Within r2SCAN, CoRhGaAl (F-43m, No. 216) is found to have a B_0 of 188 GPa.
ScPt6In (P4/mmm, No. 123) was studied in r2SCAN, where its B_0 equals 219 GPa.
Ba8CoTi3Si8O32 (P4, No. 75) was studied in r2SCAN+U, where its B_0 equals 90 GPa.
YAl3Ge3 (R-3, No. 148) was studied in r2SCAN, where its B_0 equals 67 GPa.
Within r2SCAN, ZrPd6Ag (P4/mmm) is found to have a B_0 of 166 GPa.
Within r2SCAN, NdNiIn4 (Cmcm, No. 63) is found to have a B_0 of 75 GPa.
La6Sn2C (Fm-3m) was studied in r2SCAN, where its B_0 equals 43 GPa.
Within r2SCAN+U, FeGa2SnO6 (P1, No. 1) is found to have a B_0 of 192 GPa.
La2Ir3Al9 (Cmcm, No. 63) was studied in r2SCAN, where its B_0 equals 130 GPa.
BaDyFe4O7 (P1, No. 1) was studied in r2SCAN+U, where its B_0 equals 111 GPa.
CoNiSi (Pnma, No. 62) was studied in r2SCAN, where its B_0 equals 210 GPa.
Within r2SCAN, MnNiP (P-62m, No. 189) is found to have a B_0 of 142 GPa.
MnNiZn2 (I4/mmm) was studied in r2SCAN, where its B_0 equals 117 GPa.
Sr4GeTe5 (I4, No. 79) was studied in r2SCAN+rVV10, where its B_0 equals 36 GPa.
Na2MgHf2S6 (C2/m) was studied in r2SCAN, where its B_0 equals 45 GPa.
Within r2SCAN+U, CuMg30NiO32 (P4/mmm, No. 123) is found to have a B_0 of 168 GPa.
Sr6ScAl(BO3)6 (R-3, No. 148) was studied in r2SCAN, where its B_0 equals 99 GPa.
Within r2SCAN, Mn5Ir (C2/m, No. 12) is found to have a B_0 of 105 GPa.
Within r2SCAN, CaLaAu2 (Fm-3m, No. 225) is found to have a B_0 of 67 GPa.
Within r2SCAN+rVV10, CaCuCrTe3 (P21/m) is found to have a B_0 of 47 GPa.
Rb3TlO2 (Pmmn, No. 59) was studied in r2SCAN+rVV10, where its B_0 equals 18 GPa.
Within r2SCAN, Fe6GeSi (P4/mmm, No. 123) is found to have a B_0 of 170 GPa.
Within r2SCAN, β-GaAlO3 is found to have a B_0 of 193 GPa.
K3PuO4(OH)2·2H2O (P21/c) was studied in r2SCAN, where its B_0 equals 35 GPa.